Computed values

| Compound | Space group | Functional | Isotropic shear modulus μ (Hill approximation) [GPa] | Young's modulus (Voigt–Reuss–Hill average) [GPa] | c11 [GPa] | c12 [GPa] | c13 [GPa] | c33 [GPa] |
|---|---|---|---|---|---|---|---|---|
| La2CoAuC | P4/mmm | PBEsol | 41.24 | 109.3 | 181.7 | 57.55 | 46.93 | 288.1 |